Computed values

[rev-vdW-DF2+U] TiHf2O6 [C222], +2.4% shear strain between [100] and [010] (remark: doubtful: it includes the strain energy of another functional's geometry): energy relative to the unstrained cell = 0.588 meV/atom
[LDA (VWN)] NiPdPtFe [Pmmm], under biaxial strain of -3.6% in the (001) plane: magnetic moment = 1.13 μB/atom
[r2SCAN meta-GGA] ordered Al0.25In0.75P [Cm] (remark: doubtful): formation energy = -0.44 eV/atom
[SevenNet-l3i5 (machine-learned potential)] ordered HfTa1.5Nb0.5N3 [P-6m2]: bulk modulus = 295 GPa
[DFT (PBEsol)] ordered GaP0.5Sb0.5 [P4/mmm]: density of states within about 0.2 eV of the Fermi level = 0.531 states/eV per atom
[r2SCAN meta-GGA] ordered NaMg0.5Zn0.5As [P-4m2]: volume = 21.4 Å³/atom
[GLLB-SC] ordered Mg0.5Zn0.5O [P3m1], uniaxial strain ε = +0.75% along [0001]: theoretical band gap = 3.60 eV [observed: Mg0.5Zn0.5O (alloy): band gap = 4.5 eV (film)]
[r2SCAN meta-GGA] Mg2Zn2S3Se [P3m1], +2.4% biaxial strain in the (10-10) plane: theoretical smallest direct gap = 2.323 eV
[DFT-LDA] TaNb2N3 [P-6m2]: lattice constant a = 2.908 Å, lattice constant c = 8.509 Å, density = 10.90 g/cm³, mean distance to the nearest neighbour = 2.195 Å
[HSE06@PBE] MgZnF4 [Cmmm], -0.8% uniaxial strain along [010]: theoretical band gap = 7.73 eV
[DFT (PBEsol)] Ni3CoFe8 [P-3m1]: density of states within about 0.4 eV of the Fermi level = 1.315 states/eV per atom, spin polarisation near the Fermi level = -14.63 %, largest spin moment on one atom = 2.405 μB
[DFT (PBE)] TaTi [Cmmm], uniaxial strain ε = +1.2% along [100]: longest distance from Ta to its first shell of neighbours = 2.844 Å, mean transverse strain = -0.501 %
[DFT (PBE)] ordered Si0.5Ge0.5O2 [P2_1], under biaxial strain of +3% in the (001) plane: electron effective mass = 0.56 m_e
[DFT (PBEsol)] Ti2ZrBa3O9 [P-3m1]: volume = 13.2 Å³/atom
[PBE+D3(BJ)] B8N6PAs [Pmm2] (remark: without LO-TO splitting): highest zone-center phonon = 1576 cm-1
[MACE-MPA-0 (machine-learned potential)] SnSe (stannous selenide), two-dimensional (2D) nanosheet, both in-plane lattice constants changed by +2.25%: energy relative to the unstrained cell = 7.177 meV/atom, mean in-plane stress, positive in tension = 1.036 N/m